Relaxed structures from a DFT study of the aqueous cleavage of the Ti-O bond of Ti(OH)3-OTi(OH)3 (a cluster model of TiO2) by acid hydrolysis with H3O⁺; 2 further explicit waters, hydrolysis

They can include metastable forms and fragments. Learned potentials proposed many of the starting structures.

The reactants' complex (13 H, 10 O and 2 Ti atoms, charge +1, singlet), relaxed in B3LYP-D4 in a continuum of water:
25
pbc="F F F"
O -1.391 -0.476 -1.767
Ti -1.941 0.189 -0.12
O -3.584 -0.385 0.335
O -1.807 2.028 -0.093
O -0.636 -0.284 1.007
Ti 1.129 0.152 1.364
O 1.468 -1.887 1.088
O 2.079 0.211 2.903
O 2.117 0.681 -0.005
O 0.356 -2.63 -1.162
O 1.083 0.611 -2.426
O 0.295 2.096 1.711
H -2.013 -0.677 -2.486
H -3.886 -0.852 1.132
H -2.574 2.623 -0.05
H 2.391 -2.189 1.13
H 1.744 0.01 3.793
H 1.752 0.695 -0.951
H 0.999 -2.707 -1.884
H -0.252 -1.907 -1.434
H 0.904 2.853 1.709
H 0.965 1.488 -2.822
H 0.171 0.266 -2.282
H 1.077 -2.222 0.214
H -0.448 2.314 1.093

The products' complex (13 H, 10 O and 2 Ti atoms, charge +1, singlet), relaxed in B3LYP-D4 in a continuum of water:
25
pbc="F F F"
O 2.141 0.628 1.267
Ti 1.031 1.82 0.403
O -0.582 1.714 1.146
O 0.836 1.177 -1.35
O 1.705 3.487 0.42
Ti -0.673 -1.88 0.378
O -2.07 -1.489 -1.108
O 1.135 -1.802 1.45
O -1.537 -0.721 1.561
O 0.683 -1.488 -1.196
O -1.809 0.891 -2.105
O -1.027 -3.448 0.664
H 3.019 0.842 1.623
H -1.023 0.845 1.388
H 1.388 1.533 -2.066
H -2.135 -2.127 -1.837
H 1.095 -2.103 2.373
H -2.165 -0.985 2.251
H 1.578 -1.853 -1.108
H 0.794 -0.506 -1.36
H 1.281 4.291 0.764
H -0.876 1.097 -1.856
H -2.351 1.54 -1.631
H -2.025 -0.561 -1.523
H 1.586 -0.906 1.451

The products' complex (13 H, 10 O and 2 Ti atoms, charge +1, singlet), relaxed in B3LYP-D4 in a continuum of water:
25
pbc="F F F"
O -1.63 0.279 0.828
Ti -1.431 -1.63 -0.171
O 0.53 -1.57 0.798
O -0.394 -0.398 -1.62
O -2.13 -2.389 1.335
Ti 1.644 1.925 0.376
O 2.838 3.247 0.535
O -0.805 -3.117 -1.041
O 1.907 0.965 -1.168
O 1.7 0.701 1.73
O -0.097 2.491 0.355
O -2.965 -1.292 -1.108
H -1.703 0.249 1.795
H 0.934 -0.757 1.194
H 2.344 1.317 -1.961
H 2.751 4.213 0.479
H 0.482 0.041 -1.461
H -1.601 -2.601 2.121
H 2.397 0.617 2.402
H -0.949 0.256 -2.072
H -0.377 -3.048 -1.909
H -0.465 3.043 -0.356
H -1.107 1.091 0.608
H 1.241 -2.026 0.323
H -3.113 -1.607 -2.013

The reactants' complex (13 H, 10 O and 2 Ti atoms, charge +1, singlet), relaxed in B3LYP-D4 in a continuum of water:
25
pbc="F F F"
O -0.569 1.842 -0.586
Ti -1.776 0.22 0.262
O -3.092 0.915 -1.33
O -2.564 1.42 1.378
O -0.234 -0.253 1.143
Ti 1.541 -0.459 0.911
O 2.084 -1.128 2.537
O 1.836 1.333 0.462
O 1.342 -1.629 -0.543
O -0.985 -0.802 -1.497
O -2.838 -1.216 0.598
O 3.771 -0.62 0.516
H 0.383 1.808 -0.292
H -3.45 1.812 -1.225
H -2.336 2.361 1.448
H -0.558 1.924 -1.552
H 2.708 1.696 0.242
H 2.103 -1.928 -1.065
H -1.54 -1.519 -1.842
H -0.092 -1.206 -1.29
H 4.076 -0.44 -0.388
H -2.637 -2.14 0.381
H -2.772 0.857 -2.246
H 1.434 -1.375 3.215
H 4.166 -1.473 0.761

The reactants' complex (13 H, 10 O and 2 Ti atoms, charge +1, singlet), relaxed in B3LYP-D4 in a continuum of water:
25
pbc="F F F"
O -0.602 1.404 -0.973
Ti -1.44 -0.162 0.192
O -2.985 0.165 -1.326
O -2.169 1.078 1.299
O 0.167 -0.428 1.072
Ti 1.904 -0.754 0.881
O 2.555 -1.9 2.113
O 2.786 0.868 0.948
O 2.021 -1.46 -0.827
O -0.574 -1.257 -1.512
O -2.395 -1.633 0.646
O 1.133 2.921 0.26
H 0.048 2.013 -0.493
H -2.75 0.709 -2.096
H -1.793 1.947 1.514
H -0.174 1.137 -1.802
H 3.652 0.998 1.368
H 2.573 -2.224 -1.059
H -1.012 -2.092 -1.737
H 0.392 -1.463 -1.391
H 0.761 3.326 1.059
H -2.54 -2.451 0.145
H -3.424 -0.627 -1.676
H 2.072 -2.372 2.812
H 1.793 2.258 0.584
